{"formula": "the reaction SiIN(C(CH3)(NCH3))(CH3)* → Me-amd* + SiI* on Si-terminated CoSi2(111)", "case": "Me-amd: N,N'-dimethylacetamidinate", "xc": "rev-vdW-DF2", "breaking N-Si bond distance at the TS [Å]": 2.46, "transition-state imaginary-mode wavenumber with immobile slab atoms, sign dropped [cm-1]": 62, "net atomic Bader charges summed over the adsorbate in the transition state [e]": -0.53, "ZPVE correction to the forward barrier height [eV]": -0.03}